Computed values

Crystal; Space group; Theory; Computed band gap [eV]
PbS₂; P6₃mc; r2SCAN; 0.27